Simulation summary

low-density non-crystalline InGaZnO4 (mass density 4.75 g/cm³), Ga atom (bonded to 4 O at 1.80 to 1.95 Å), defect-free, quenched sample 4 by HSE06 on r2SCAN geometries (remark: such values missed their lab check; a learned potential made the glass) -> nuclear quadrupole coupling constant C_Q of ⁷¹Ga -24.2 MHz